Calculated properties

formula	symmetry	case	method	remark	result	experimental value
Ce3 O8 Sn1	C2/m	-	LDA	doubtful	hole conductivity effective mass (directional harmonic mean) 2.318 mₑ	-
CdZnSSe	Pmm2	+1.5% biaxial strain in the (100) plane	r2SCAN	without LO-TO splitting	top zone-centre optical mode 264 cm-1	-
Al3 Ga1 In2 N6	Cm	+2.4% uniaxial strain along [100]	PBEsol	-	average electron effective mass 0.18 mₑ	-
K3 Na1 O6 W2	P-3	-	PBEsol	-	ΔH<sub>f</sub> -1.77 eV per atom	-
Sb2CuSn	Fm-3m	-	MACE-MPA-0 (machine-learned potential)	-	volume 23.9 Å^3/atom	-
N2 Nb1 V1	Cm	-	rev-vdW-DF2	-	density of states within about 0.4 eV of the Fermi energy 0.178 states/eV per atom	-
As1 Na1	F-43m	-	BLYP	-	volume 37.0 Å^3/atom	-
rutile titania	-	+2% uniaxial strain along [001], other dimensions held	MACE-MPA-0 (machine-learned potential)	without LO-TO splitting	top zone-centre optical mode 744 cm-1	unstrained TiO2 (rutile, P42/mnm): highest zone-centre phonon 826 cm⁻¹ (single crystal, B2g mode)
C3 Hf1 Ta1 V1	P-3m1	-1.6% uniaxial strain along [0001]	PBE	-	volume 10.9 Å^3/atom	-
Mo1 Se4 Ta1	P-3m1	-	vdW-DF	doubtful: it includes the strain energy of another functional's geometry	ΔH<sub>f</sub> -0.59 eV per atom	-
Cd3 Hg1 Se2 Te2	Pm	-	Stillinger-Weber (force field)	-	volume 30.7 Å^3/atom	-
Al3 Ga1 N4	Pm	-	PBE	-	hole conductivity effective mass (directional harmonic mean) 0.658 mₑ	-
iron palladium	R-3m	-1% biaxial strain in the (10-10) plane	PBE	-	total magnetic moment per atom 1.63 μB per atom	unstrained FePd (disordered fcc, Fm-3m): saturation moment per atom 1.5 μB (298 K, atomically disordered)
Bi4 Li12 O11 S1	Amm2	-	PBEsol	-	computed E<sub>gap</sub> 0.00 eV	-
arsenic selenide	-	free-standing 2D crystal	HSE06@PBE	-	computed E<sub>g</sub> (direct) 2.385 eV	-
Ge2 N4 Sn1	Imma	-	PBE	-	distance from Sn to its farthest first-shell neighbor 2.161 angstrom	-